First-principles data

With DFT-r2SCAN, we obtain for tetragonal Eu2 Ni3 Sb4 (P-4m2) a magnetic moment of 0.00 μB per atom.
With DFT-r2SCAN, we obtain for BaSi4O9 (P-6c2) a magnetic moment of 0.00 μB per atom.
Calculations on hexagonal Au4 Rb1 Sn5 (P-6m2) with DFT-r2SCAN yield a magnetic moment of 0.00 μB per atom.
With DFT-r2SCAN, we obtain for monoclinic Cd1 Cu4 Hg1 S4 (C2) a magnetic moment of 0.00 μB per atom.
Calculations on tetragonal Al1 Ge2 Pt1 Th1 (I4mm) with r2SCAN+rVV10 yield a magnetic moment of 0.00 μB per atom.
Calculations on monoclinic Br2 O1 Te1 (P21/m) with r2SCAN+rVV10 yield a magnetic moment of 0.00 μB per atom.
With DFT-PBE, we obtain for tetragonal Ag2 Ge2 Sr1 (I4/mmm) a magnetic moment of 0.00 μB per atom.
Calculations on ZnAl2Se2S2 (P-4m2) with r2SCAN+rVV10 yield a magnetic moment of 0.00 μB per atom.
With r2SCAN+rVV10, we obtain for tetragonal Cl1 O4 Rb1 Te2 (P4/mmm) a magnetic moment of 0.00 μB per atom.
Calculations on hexagonal La2O2S with DFT-r2SCAN yield a magnetic moment of 0.00 μB per atom.
Calculations on podlesnoite (BaCa2(CO3)2F2) with DFT-r2SCAN yield a magnetic moment of 0.00 μB per atom.
With r2SCAN+rVV10, we obtain for monoclinic ferroelectric Sn2P2S6 a magnetic moment of 0.00 μB per atom.
With r2SCAN+rVV10, we obtain for monoclinic Al1 As4 Ga1 Sr3 (C2) a magnetic moment of 0.00 μB per atom.
Calculations on tetragonal Ge2 Te1 Th2 (I4/mmm) with r2SCAN+rVV10 yield a magnetic moment of 0.00 μB per atom.
Calculations on trigonal Ca3 Cu2 Mg5 P6 (P3m1) with r2SCAN+rVV10 yield a magnetic moment of 0.00 μB per atom.
With DFT-r2SCAN, we obtain for Ba2EuO3 (P-3m1) a magnetic moment of 0.00 μB per atom.
Calculations on tetragonal Br2 Cs1 Li1 (P4/nmm) with r2SCAN+rVV10 yield a magnetic moment of 0.00 μB per atom.
With DFT-r2SCAN, we obtain for orthorhombic Ba1 Pb1 Pd1 (Pnma) a magnetic moment of 0.00 μB per atom.
With r2SCAN+rVV10, we obtain for W7Tc8 (Fm-3m) a magnetic moment of 0.00 μB per atom.
With r2SCAN+rVV10, we obtain for triclinic Br1 Cl1 Cr1 F1 (P-1) (remark: the magnetic order is undecided) a magnetic moment of 0.75 μB per atom.
With DFT-r2SCAN, we obtain for rhombohedral Cu1 Lu1 O2 (R-3m) a magnetic moment of 0.00 μB per atom.
With DFT-r2SCAN, we obtain for hexagonal La1 O2 Rb1 (P63/mmc) a magnetic moment of 0.00 μB per atom.
With DFT-r2SCAN, we obtain for ZrNi4As2 (P42/mnm) (remark: the magnetic order is undecided) a magnetic moment of 0.08 μB per atom.
Calculations on Ga2Al2C3 (F-43m) with DFT-r2SCAN yield a magnetic moment of 0.00 μB per atom.
Calculations on tetragonal N1 O1 P1 (P-4) with DFT-r2SCAN yield a magnetic moment of 0.00 μB per atom.
With DFT-PBEsol, we obtain for tetragonal F7 Sc1 Zr1 (P42nm) a magnetic moment of 0.00 μB per atom.
With vdW-DF3-opt2, we obtain for BiBrCl6 (C2) a magnetic moment of 0.00 μB per atom.
Calculations on tetragonal N1 Sb1 Th1 Zn1 (P4/nmm) with DFT-r2SCAN yield a magnetic moment of 0.00 μB per atom.
Calculations on monoclinic Cr2 Li4 O5 (C2/m) with DFT-r2SCAN yield a magnetic moment of 0.00 μB per atom.
Calculations on hexagonal B1 Ir2 Ru2 (P63/mmc) with DFT-r2SCAN yield a magnetic moment of 0.00 μB per atom.
Calculations on hexagonal Ba1 Li1 Pt1 (P63/mmc) with DFT-PBE yield a magnetic moment of 0.00 μB per atom.
Calculations on tetragonal Ba2 O4 Os1 (I4/mmm) with r2SCAN+rVV10 yield a magnetic moment of 0.00 μB per atom.